HSE06 ΔSCF on r2SCAN+rVV10 geometries gives a surface Zr atom (bonded to 7 O, and to O of the adsorbate; 1.2 Å below the adsorbate-free surface's top heavy atom) beside intact adsorbed RuCpEt(CO)2 on hydroxylated monoclinic ZrO2(-111), with 4.5 bridging OH per nm² (coverage 0.75 per nm²) (remark: its lab check passed, but had no case like this; its calibration, in a metal, may not carry over; less sure for a transition metal in a compound) a core-level Zr 3d5/2 binding energy (from the vacuum level of the adsorbate-free surface, calibrated to one measured line) of 186.67 eV. PBEsol ΔSCF on r2SCAN+rVV10 geometries predicts that a Zr atom (in Cl3Zr; bonded to 3 Cl, and to 2 Si of the surface) of reacted ZrCl4 (split into Cl3Zr (on Si) and Cl (on Si)) on clean Si(111) 2×2, adatom/rest-atom reconstructed (adsorption density 0.65 nm⁻²) (remark: its lab check passed, but had no case like this; the real surface's full reconstruction is left out; its calibration, in a metal, may not carry over; other products may be lower; less sure, as electrons probably drifted into a level that the hole pulls down; less sure for a transition metal in a compound) has a core-level Zr 3d5/2 binding energy (from the vacuum level of the adsorbate-free surface, calibrated to one measured line) of 185.44 eV. HSE06 ΔSCF on r2SCAN+rVV10 geometries gives a Zr atom (bonded to 4 Cl, and to 2 N of the surface) of intact adsorbed ZrCl4 on amorphous Si₂N₂O surface with NH₂, OH and NH densities of 1.7, 3.4 and 3.4 nm⁻², respectively (adsorption density 0.85 nm⁻²) (remark: its lab check passed, but had no case like this; one small patch, and a learned potential made the glass; the surface is metastable, as it has a lower form; its calibration, in a metal, may not carry over; less sure for a transition metal in a compound) a core-level Zr 3d5/2 binding energy (from the vacuum level of the adsorbate-free surface, calibrated to one measured line) of 187.43 eV.